{"formula": "hexagonal S8 Ta5", "sg": "P63/mmc", "xc": "DFT-r2SCAN", "electrons per atom (filled shells, Ta 5d)": 4.0, "electrons per atom (filled shells, S 3p)": 4.4, "band centre from the Fermi level (filled shells, S 3p) [eV]": -4.36}
{"formula": "CsCl-type CoSi", "sg": "Pm-3m", "xc": "DFT-r2SCAN", "electrons per atom (filled shells, Co 3d)": 8.0, "band centre from the Fermi level (filled shells, Co 3d) [eV]": -3.46, "electrons per atom (filled shells, Si 3p)": 2.9, "band centre from the Fermi level (filled shells, Si 3p) [eV]": -6.49}
{"formula": "monoclinic O4 Ru1", "sg": "C2/c", "xc": "r2SCAN+rVV10", "electrons per atom (filled shells, Ru 4d)": 5.0, "band centre from the valence band top (filled shells, Ru 4d) [eV]": -4.93, "electrons per atom (filled shells, O 2p)": 4.5, "band centre from the valence band top (filled shells, O 2p) [eV]": -1.75}
{"formula": "orthorhombic La1 Pd1 Pt1 Zn2", "sg": "Imm2", "xc": "DFT-r2SCAN", "electrons per atom (filled shells, Pt 5d)": 9.1, "band centre from the Fermi level (filled shells, Pt 5d) [eV]": -3.45, "electrons per atom (filled shells, Zn 3d)": 10, "band centre from the Fermi level (filled shells, Zn 3d) [eV]": -7.38}
{"formula": "monoclinic Co1 Si2 Y1", "sg": "P21/m", "xc": "DFT-r2SCAN", "electrons per atom (filled shells, Y 4d)": 2.3, "band centre from the Fermi level (filled shells, Y 4d) [eV]": -2.88, "electrons per atom (filled shells, Co 3d)": 8.0, "band centre from the Fermi level (filled shells, Co 3d) [eV]": -2.24, "electrons per atom (filled shells, Si 3p)": 2.9, "band centre from the Fermi level (filled shells, Si 3p) [eV]": -3.85}
{"formula": "AlRhCl6", "sg": "C2", "xc": "r2SCAN+rVV10", "electrons per atom (filled shells, Al 3p)": 1.5, "electrons per atom (filled shells, Rh 4d)": 7.6, "band centre from the valence band top (filled shells, Rh 4d) [eV]": -2.10, "electrons per atom (filled shells, Cl 3p)": 5.3, "band centre from the valence band top (filled shells, Cl 3p) [eV]": -2.88}
{"formula": "NbRh4Pt4", "sg": "I4/mmm", "xc": "DFT-r2SCAN", "electrons per atom (filled shells, Nb 4d)": 4.0, "band centre from the Fermi level (filled shells, Nb 4d) [eV]": -3.57, "electrons per atom (filled shells, Rh 4d)": 8.2, "band centre from the Fermi level (filled shells, Rh 4d) [eV]": -2.74, "electrons per atom (filled shells, Pt 5d)": 8.8, "band centre from the Fermi level (filled shells, Pt 5d) [eV]": -3.91}
{"formula": "orthorhombic Pd3 Zn5", "sg": "Fmmm", "xc": "DFT-r2SCAN", "electrons per atom (filled shells, Pd 4d)": 9.6, "band centre from the Fermi level (filled shells, Pd 4d) [eV]": -3.38, "electrons per atom (filled shells, Zn 3d)": 10, "band centre from the Fermi level (filled shells, Zn 3d) [eV]": -7.68}
{"formula": "Sc3Co2ZnIn3", "sg": "P-6", "xc": "DFT-r2SCAN", "electrons per atom (filled shells, Sc 3d)": 1.9, "band centre from the Fermi level (filled shells, Sc 3d) [eV]": -1.62, "electrons per atom (filled shells, Co 3d)": 7.9, "band centre from the Fermi level (filled shells, Co 3d) [eV]": -1.57, "electrons per atom (filled shells, Zn 3d)": 9.9, "band centre from the Fermi level (filled shells, Zn 3d) [eV]": -7.35}
{"formula": "orthorhombic Ba5 Mg6 Sr1", "sg": "Immm", "xc": "DFT-r2SCAN", "electrons per atom (filled shells, Ba 5p)": 6.0, "band centre from the Fermi level (filled shells, Ba 5p) [eV]": -14.22}
{"formula": "orthorhombic La1 Ru1 Sn1", "sg": "Pnma", "xc": "DFT-r2SCAN", "electrons per atom (filled shells, La 5d)": 2.3, "band centre from the Fermi level (filled shells, La 5d) [eV]": -2.21, "electrons per atom (filled shells, La 4f)": 0.3, "band centre from the Fermi level (filled shells, La 4f) [eV]": -1.53, "electrons per atom (filled shells, Ru 4d)": 7.5, "band centre from the Fermi level (filled shells, Ru 4d) [eV]": -1.79}
{"formula": "trigonal O8 P2 Pa1 Rb2", "sg": "P-3", "xc": "DFT-r2SCAN", "electrons per atom (filled shells, Rb 4p)": 6.0, "band centre from the valence band top (filled shells, Rb 4p) [eV]": -12.16, "electrons per atom (filled shells, Pa 6d)": 1.4, "band centre from the valence band top (filled shells, Pa 6d) [eV]": -7.12, "electrons per atom (filled shells, Pa 5f)": 1.8, "band centre from the valence band top (filled shells, Pa 5f) [eV]": -2.16}
{"formula": "triclinic Am1 O5 Si1 V1", "sg": "P-1", "xc": "r2SCAN+U", "electrons per atom (filled shells, Am 6d)": 1.0, "band centre from the valence band top (filled shells, Am 6d) [eV]": -5.22, "electrons per atom (filled shells, Am 5f)": 6.3, "band centre from the valence band top (filled shells, Am 5f) [eV]": -0.53, "electrons per atom (filled shells, V 3d)": 3.1, "band centre from the valence band top (filled shells, V 3d) [eV]": -2.77}
{"formula": "rhombohedral Ce4 O10 Zr1", "sg": "R-3m", "xc": "DFT-r2SCAN", "electrons per atom (filled shells, Ce 5d)": 1.3, "band centre from the valence band top (filled shells, Ce 5d) [eV]": -2.83, "electrons per atom (filled shells, Ce 4f)": 0.9, "band centre from the valence band top (filled shells, Ce 4f) [eV]": -1.26, "electrons per atom (filled shells, Zr 4d)": 1.7, "band centre from the valence band top (filled shells, Zr 4d) [eV]": -2.81}
{"formula": "orthorhombic Cl4 Ga1 K1", "sg": "Pnma", "xc": "r2SCAN+rVV10", "electrons per atom (filled shells, K 3p)": 6.0, "band centre from the valence band top (filled shells, K 3p) [eV]": -11.13, "electrons per atom (filled shells, Ga 4s)": 0.8, "band centre from the valence band top (filled shells, Ga 4s) [eV]": -7.42, "electrons per atom (filled shells, Ga 4p)": 1.5, "electrons per atom (filled shells, Cl 3p)": 5.5}
{"formula": "monoclinic As1 F4 O1 Tl1", "sg": "P21/c", "xc": "DFT-r2SCAN", "electrons per atom (filled shells, Tl 6s)": 1.9, "band centre from the valence band top (filled shells, Tl 6s) [eV]": -1.20, "electrons per atom (filled shells, Tl 6p)": 0.3, "band centre from the valence band top (filled shells, Tl 6p) [eV]": -3.24, "electrons per atom (filled shells, As 4s)": 0.7, "band centre from the valence band top (filled shells, As 4s) [eV]": -9.71}